| Crystal | Space group | System | Theory | Result |
|---|---|---|---|---|
| BaZnCd3 | I4mm, #107 | - | WC | D(E) averaged from about 0.2 eV below to about 0.2 eV above E_F 0.699 states/eV per atom |
| Sc3N2 | P-3m1 | - | DFT (PBEsol) | D(E) averaged from about 0.2 eV below to about 0.2 eV above E_F 0.304 states/eV per atom; isotropic shear modulus μ (Hill approximation) 79.02 GPa; modulus of elasticity (Hill average) 197.0 GPa; elastic constant C11 306.4 GPa; elastic constant C12 74.86 GPa; elastic constant C13 46.75 GPa |
| Ir6SiGe | I-42m, #121 | +2.25% strain along the [001] axis, no transverse cell relaxation | r2SCAN-L | D(E) averaged from about 0.2 eV below to about 0.2 eV above E_F 0.617 states/eV per atom; strain energy per atom 9.674 meV atom⁻¹; uniaxial stress σ (positive in tension) 9.725 GPa |
| β-tungsten | - | -0.75% equibiaxial strain in (001) | DFT (r2SCAN) | D(E) averaged from about 0.2 eV below to about 0.2 eV above E_F 0.283 states/eV per atom; strain energy per atom 4.156 meV atom⁻¹; direction-averaged in-plane stress σ_ip (positive for tension) -5.590 GPa |